Calculated properties

Task: estimate the r2SCAN result for a Bi_{Nb} center in wolframite-type NbInO4 (1 in 4).
Answer: substitutional energy 7.32 eV

Q: What does MACE-MPA-0 (machine-learned potential) give for an In_{Se} center in plumboselite (Pb3SeO5) in No. 36 (1 in 4) (remark: doubtful: it includes the strain energy of another functional's geometry)?
A: The substitutional energy is 0.37 eV.

Task: estimate the r2SCAN result for a P_{O} center (site 1 of 14) in La2Si2O7 in No. 1 (1 in 28).
Answer: substitutional energy 6.70 eV

Q: What does LDA give for an As_{Te} center (site 1 of 2) in Zr3SSe3Te2 in No. 156 (1 in 8) (remark: doubtful: it includes the strain energy of another functional's geometry)?
A: The substitutional energy is 1.00 eV.

Task: estimate the r2SCAN+rVV10 result for an Y_{Ba} center (18-fold site) in Ir4Ba3Ge16 in No. 69 (1 in 6).
Answer: substitutional energy 0.75 eV

Q: What does PET-OMAD-S+D3(BJ) (machine-learned potential) give for a P_{Sb} center (site 2 of 4) in AlIn4AsSb4 in No. 44 (1 in 12)?
A: The substitutional energy is -0.28 eV.

Task: estimate the r2SCAN-L result for As substituting for Ge in Ti5Ge2Bi in Fmmm (1 in 8) (remark: doubtful: it includes the strain energy of another functional's geometry).
Answer: substitutional energy -0.73 eV

Q: What does HSE06 give for a Lu_{Nb} center in β-Nb2C (1 in 18)?
A: The substitutional energy is 1.54 eV.